c-elemental silicon, C_i–F_i pair, charge -1, Cs symmetry, local vibrational mode: the 3rd highest of 3 found about its light atoms, mainly a stretch of Si-F by r2SCAN (remark: further local modes may be missing) → ²⁸Si→³⁰Si isotope shift of the harmonic frequency for one Si atom 1.66 Å from the defect's F -8.4 cm-1